sulvanite-type copper tantalum sulfide, Cl dopant on a S site by r²SCAN with HSE06 band edges => transition level ε(+/0) measured from the VBM 1.93 eV, transition level ε(+/0) measured down from the CBM 0.99 eV, transition level ε(0/-) measured from the VBM 2.65 eV, transition level ε(0/-) measured down from the CBM 0.27 eV
delta′-strontium metasilicate, Li dopant on a Sr site, 4e Wyckoff site, (x, y, z) = (0.22, 0.1, 0.13) by r²SCAN with HSE06 band edges (remark: further charges may be stable) => 300 K emission peak width (FWHM) for capture of a CBM electron by the 0 charge state 0.84 eV
bismuth telluroiodide (space group P21/m), antisite Bi on the Te sublattice, in equilibrium with the competing phases the host would decompose into by r²SCAN+rVV10 with HSE06 band edges (remark: further charges may be stable) => midgap formation energy 0.70 eV
η-AuSn4 (space group Ccce), (010) surface, ending in 2 Sn over Au by r2SCAN => average surface stress (fxx + fyy)/2 (positive in tension) -0.9 N/m
stannite Cu2ZnSiTe4, neutral Te vacancy defect, μ_Te at the Te-rich limit by r²SCAN+rVV10 => E_f 2.70 eV
baddeleyite-type hafnium oxide, Zr-Zr pair (Zr_Hf–Zr_Hf) by r2SCAN => E_bind (positive = bound) for (Zr_Hf–Zr_Hf)⁰ formed from Zr_Hf⁰ + Zr_Hf⁰ 0.00 eV, E_bind (positive = bound) for (Zr_Hf–Zr_Hf)⁻ formed from Zr_Hf⁻ + Zr_Hf⁰ 0.10 eV
SrNiP2O7 (space group P21/c), Ni and Sr on each other's sites, charge: 0 by r²SCAN+U => energy required to interchange two atoms on nearby lattice sites 2.37 eV
strontium metaborate(001) surface (space group Pbcn), O-terminated, with B beneath by r2SCAN => theoretical surface band gap 5.22 eV